First-principles data

r2SCAN run on MgMo3S4 (P-1, no. 2) finished: Bader volume averaged over Mg sites = 6.0 Å^3, Bader volume averaged over Mo sites = 13.4 Å^3, Bader volume averaged over S sites = 24.0 Å^3
r2SCAN run on Sc4P3 (I-43d, no. 220) finished: Bader volume averaged over Sc sites = 11.2 Å^3, Bader volume averaged over P sites = 26.6 Å^3